DFT results

tetragonal Mg2AlO4 [I4/mmm] by r2SCAN → volume 9.8 Å³ per atom
BaMg3Ge8O20 [Pm] by r2SCAN → volume 10.7 Å³ per atom